When Fe3Sn (P63/mmc) is calculated with hybrid DFT (HSE06), the density of states N(E) averaged over approximately E_F ± 0.4 eV is 0.336 states/eV per atom, the spin polarization near the Fermi level is -33.14 % and the largest local spin magnetic moment μ_spin is 3.093 μB. Experiment gives it an ordered moment of 2.27 μB (D0_19, for Fe, 77 K). When a W atom occupying a Sc lattice site in ScRhAu2 (P4/mmm, No. 123) (substituted fraction x = 1/8) is calculated with TM, the density of states N(E) averaged over approximately E_F ± 0.4 eV is 0.444 states/eV per atom. When an As atom occupying a Se lattice site in BeCu2GeSe4 (I-42m, No. 121) (substituted fraction x = 1/16) is calculated with hybrid DFT (HSE06), the density of states N(E) averaged over approximately E_F ± 0.4 eV is 0.135 states/eV per atom. We ran r2SCAN-L on NbVP (P31m, No. 157) and found that its density of states N(E) averaged over approximately E_F ± 0.4 eV is 0.658 states/eV per atom. When a neutral S monovacancy (4-fold site) in V4PS8 (F-43m, No. 216) (periodic cell with 26 atoms) is calculated with DFT (r2SCAN) (remark: doubtful), the density of states N(E) averaged over approximately E_F ± 0.4 eV is 0.379 states/eV per atom, the spin polarization near the Fermi level is -12.31 %, the cell spin magnetic moment is 5.853 μB and the largest local spin magnetic moment μ_spin is 1.334 μB. We ran hybrid DFT (HSE06) on a neutral Rh monovacancy in Sr2Rh3Sn (R-3m, No. 166) (periodic cell with 24 atoms) and found that its density of states N(E) averaged over approximately E_F ± 0.4 eV is 0.408 states/eV per atom. When a Li atom occupying a Ga lattice site in Sr2GaAl7 (P-4m2, No. 115) (substituted fraction x = 1/4) is calculated with DFT (PBEsol), the density of states N(E) averaged over approximately E_F ± 0.4 eV is 0.270 states/eV per atom. When a Li atom occupying a Sn lattice site in D019 Ti3Sn (substituted fraction x = 1/6) is calculated with HSEsol+SOC, the density of states N(E) averaged over approximately E_F ± 0.4 eV is 0.668 states/eV per atom. We ran HSE06+D3(BJ) on neutral H in an interstitial position in Hf4TaSe10 (C2/m, No. 12) (periodic cell with 30 atoms) and found that its density of states N(E) averaged over approximately E_F ± 0.4 eV is 0.160 states/eV per atom. We ran MS-PBEl on MnGa2SbO8 (Cmmm) and found that its density of states N(E) averaged over approximately E_F ± 0.4 eV is 0.229 states/eV per atom, its spin polarization near the Fermi level is 75.03 % and its largest local spin magnetic moment μ_spin is 2.532 μB. When a Cr atom occupying a Fe lattice site (next to 4 Al, 6 Fe and 4 Si) in Fe3AlSi2 (P4/mmm, No. 123) (substituted fraction x = 1/12) is calculated with rMS-RPBEl, the density of states N(E) averaged over approximately E_F ± 0.4 eV is 0.357 states/eV per atom, the spin polarization near the Fermi level is -10.95 %, the cell spin magnetic moment is 3.091 μB and the largest local spin magnetic moment μ_spin is 2.277 μB. We ran BEEF-vdW on ZrTi3V6Ir2 (R3m, No. 160) and found that its density of states N(E) averaged over approximately E_F ± 0.4 eV is 0.862 states/eV per atom and its formation energy referenced to the R-3m phases of Zr2V3Ir and Ti2V3Ir is 5.909 meV/atom.